Simulation summary

With r²SCAN, we obtain for a pair made of substitutional Zn and F at an interstitial site (Zn_Si–F_i) in Si (charge +1, C1 symmetry, local vibrational mode: the only one, mainly a stretch of Si-F) (remark: a nearby empty level may soften the modes too much) a ν_harm of 759 1/cm, a harmonic vibrational frequency (64-site supercell, single k-point) of 755 1/cm and a harmonic frequency with one ²⁸Si atom 1.64 Å from the defect's F replaced by ³⁰Si of 750 1/cm. With r2SCAN+rVV10, we obtain for the band of the O-H stretch of OH bonded to Si (the lower in wavenumber of 2 such; one mode per cell) at the reacting site after the step O-Hf(C5H5)(NMe2)2* → O-HfH(C5H5)(NMe2)* + MeN=CH2 (earlier: HfCp(NMe2)3 binds at O-H and loses NMe2 as HNMe2) on OH-terminated α-cristobalite SiO2(101) with 4.9 single Si-OH groups per nm² (cell area 1.6 nm²) (remark: such values missed their lab check in r2SCAN+rVV10; the product may have lower forms) a ν̃_harm of 3459 1/cm, a Morse-corrected vibrational frequency of 3210 1/cm and a harmonic frequency with H replaced by D of 2524 1/cm.